DFT results

Compound  Symmetry  Theory  Remark  BaGe7P12–BaGe7As12 mixing energy (R-3 endmembers as reference) [meV atom⁻¹]
BaGe7As3P9  P1  SCAN+rVV10  doubtful: it includes the strain energy of another functional's geometry  7.890
BaGe7As6P6  P-1  DFT (PBEsol)  -  12.61